Computed values

Compound & Symmetry & System & Method & Remark & Total magnetic moment per cell [μ_B] & Maximum atom-resolved spin moment [μ_B] \\
\hline
β-InSe & P63/mmc & Au substituting for Se, 1 in 16 & LDA & doubtful: the moment doesn't fit the electron count, so bands are partly filled on this k-mesh & 0.831 & 0.087 \\